GGA-PBEsol run on ordered Al0.5In0.5GaS2Se (P1, No. 1), +1.6% uniaxial strain along [010] (remark: without LO-TO splitting) finished: highest Γ-point phonon frequency = 424 1/cm